Computed values

compound  system  functional  remark  result
isolated Tc⁰–I⁰ atom pair  Φ = V/VC, with VC the bare-nucleus Coulomb repulsion, lowest electronic state found  scalar-relativistic r²SCAN  not checked against measurements; r2SCAN's free Tc atom has a configuration that isn't the lowest in CCSD(T)  screening function Φ(R = 1.8 Å) 0.000391; screening function Φ(R = 2 Å) 5.31e-05; screening function Φ(R = 2.2 Å) -0.000116; screening function Φ(R = 2.4 Å) -0.000193
an isolated pair of neutral N and K atoms  lowest electronic state found, the interaction energy over the bare nuclei's repulsion  scalar-relativistic r²SCAN  not checked against measurements  screening function Φ(R = 0.1 Å) 0.516; screening function Φ(R = 0.125 Å) 0.454; screening function Φ(R = 0.15 Å) 0.403; screening function Φ(R = 0.2 Å) 0.320; screening function Φ(R = 0.25 Å) 0.253; screening function Φ(R = 0.3 Å) 0.202
isolated Ne⁰–K⁰ atom pair  Φ = V/VC, with VC the bare-nucleus Coulomb repulsion, lowest electronic state found  scalar-relativistic r²SCAN  not checked against measurements  screening function Φ(R = 2.6 Å) 0.000105; screening function Φ(R = 2.8 Å) 6.73e-05; screening function Φ(R = 3 Å) 4.87e-05
isolated He⁰–O⁰ atom pair  Φ = V/VC, with VC the bare-nucleus Coulomb repulsion, lowest electronic state found  scalar-relativistic r²SCAN  not checked against measurements  screening function Φ(R = 0.6 Å) 0.0455; screening function Φ(R = 0.7 Å) 0.0271; screening function Φ(R = 0.8 Å) 0.0179; screening function Φ(R = 0.9 Å) 0.0138; screening function Φ(R = 1 Å) 0.0124; screening function Φ(R = 1.1 Å) 0.0125